DFT results

HISS predicts that a vacancy on the indium sublattice (VIn) in monoclinic InGaZnO$_{4}$ (indium gallium zinc oxide) (P2/m) (with its cations ordered, on the In site with 6 O neighbours at a mean 2.19 Å, net spin 2 μB at charge -1 and 1 μB at charge -2) (remark: one charge is never the lowest (negative U); such barriers missed their lab check, and real ones can be far lower) has a classical electron trapping barrier from configuration-coordinate potential energy curves, defect charge -1 before capture of 0.11 eV, an electron capture barrier from Marcus theory (initial charge state -1) of 0.13 eV and an activation barrier for capture of a hole at charge -2, Marcus model of 0.06 eV.
hybrid DFT (HSE06) gives carbon at an interstitial site (C$_{\mathrm{i}}$) in m-HfO$_{2}$ (net spin 0 μB at charge 0 and 1 μB at charge -1, in a metastable form at charge 0) (remark: one charge is never the lowest (negative U); the host also self-traps holes; from an extrapolated curve; such barriers missed their lab check, and real ones can be far lower) a classical h⁺ capture barrier (CCD curve crossing, q$_{initial}$ = -1) of 1.18 eV.
DFT (r2SCAN) predicts that nickel incorporated on the gallium sublattice (NiGa) in β-Ga$_{2}$O$_{3}$ (C2/m) (on the Ga site with 6 O neighbours at a mean 2.00 Å, net spin 1 μB at charge 0 and 2 μB at charge -1) (remark: the host also self-traps holes; from an extrapolated curve; such barriers missed their lab check, and real ones can be far lower) has a classical h⁺ capture barrier (CCD curve crossing, q$_{initial}$ = -1) of 0.08 eV.
HISS gives mercury incorporated on the silicon sublattice (HgSi) in zincblende SiGe (F$\bar{4}$3m) (an ordered alloy, net spin 1 μB at charge -1 and 0 μB at charge -2) (remark: from an extrapolated curve; such barriers missed their lab check, and real ones can be far lower) a classical h⁺ capture barrier (CCD curve crossing, q$_{initial}$ = -2) of 0.99 eV.